cubic MgHf3C4 (Pm-3m, #221); HSE06; bulk modulus: 207 GPa
Zr3TiNb2N6 (C2/m); PBEsol; bulk modulus: 290 GPa